Computed values

Task: estimate the r2SCAN+rVV10 with HSE06 band edges result for Cr on In's site in In3AlAs4 [P-43m] (an ordered alloy, in the growth that favours it most, with chemical potentials relative to the elements of -0.08 eV for Cr and 0 eV for In) (remark: the defect may not keep this charge in a larger cell; not checked against measurements).
Answer: formation energy at the VBM for charge state +2 1.75 eV

Task: estimate the r2SCAN meta-GGA result for a P–N defect pair (P_Si–N_i) in 4H-silicon carbide (4H polytype, charge 0, Cs symmetry, local vibrational mode: the 3rd highest of 3, mostly of atoms other than the defect's N and P, in a phonon gap).
Answer: squared amplitude of the normalized mass-weighted eigenvector on a C atom 1.82 Å from the defect P 0.42, mode KE fraction on one nearby C 0.17, fractional contribution of the defect's phosphorus atom to the kinetic energy of the mode 0.07 and squared amplitude of the normalized mass-weighted eigenvector on a Si atom 1.97 Å from the defect N 0.03

Task: estimate the transition-state theory with Eckart tunneling on PW6B95-D3(BJ)//ωB97X-D3(BJ) result for gas-phase CH4 activation by Mo(CO)5 through oxidative addition to yield MoH(CH3)(CO)5 (remark: the same calculation in ωB97M-V missed its lab check on rates; may be far slower at low pressure).
Answer: log10 of the high-pressure-limit rate constant (cm³ molecule⁻¹ s⁻¹) at 100 °C -28.5, log10 of the high-pressure-limit rate constant (cm³ molecule⁻¹ s⁻¹) at 200 °C -25.1, log10 of the high-pressure-limit rate constant (cm³ molecule⁻¹ s⁻¹) at 300 °C -22.7 and log10 of the high-pressure-limit rate constant (cm³ molecule⁻¹ s⁻¹) at 400 °C -21.1

Q: What does CCSD(T) with measured sublimation enthalpies and rev-vdW-DF2's formation energy of the solid give for the reaction Ti(CH3)2Cp2(g) + 3 [Al(CH3)2Cl]2(g) + 13/2 H2(g) → Al3Ti(s) + 3 Al(CH3)Cl2(g) + 2 CpH(g) + 11 CH4(g)?
A: The reaction enthalpy at 298 K is -1.58 eV.